{"compound": "non-polar orthorhombic (Pbcn) Hf0.5Zr0.5O2 with N on 3.12% of the anion sites and F on 3.12% of the anion sites", "system": "σ = 0, single SQS configuration, Hf16Zr16O60N2F2", "method": "r²SCAN+rVV10", "remark": "not checked against measurements", "smallest of the three pseudocubic lattice parameters [angstrom]": 4.980, "bpc (apc ≤ bpc ≤ cpc) [angstrom]": 5.199, "longest pseudocubic lattice constant [angstrom]": 5.655}